First-principles data

Q: What does rev-vdW-DF2 give for a nanosheet of FeSe (#129) (N = 2 layers) (remark: doubtful)?
A: The cleaving energy is 0.39 J m-2.

Task: estimate the DFT (LDA) result for the (110) facet of TiRuNiAl (#99) (thickness t = 10.7 Å) (remark: doubtful: it includes the strain energy of another functional's geometry).
Answer: surface energy per unit area 2.19 J m-2

Q: What does PBE+D3 give for Te replacing Br (Te_{Br}) in CdI2-type MgBr₂ (#164) (-0.5% biaxial strain in the (0001) plane, 1/18 doping)?
A: The total spin moment per cell is 1 μ_B and the largest local magnetic moment (spin contribution) is 0.397 μ_B.

Q: What does DFT (r2SCAN) give for Zn replacing In (Zn_{In}) (site 3 of 4) in ordered In₀.₈Ga₀.₂Sb (#8) (1 in every 12 substituted) (remark: doubtful: it includes the strain energy of another functional's geometry)?
A: The ΔE_sub is 0.56 eV.